First-principles data

SiO₂ on a Si(001) substrate (model #2), Si dangling bond (backed by three Si, a centre of the Pb family) near the interface, 1.2 Å into the Si from interface 2, total charge 0, reaction: Si-H + H′2 → Si-H′ + HH′ / RPBE (remark: one path at one site in one model; the same calculation in HSE06 missed its lab check) / energy of the activated complex (ref. charge-neutral passivated site alone and free H₂): 3.00 eV / final-state energy minus the summed energies of the separate neutral passivated site and gas-phase H₂ molecule: 0.63 eV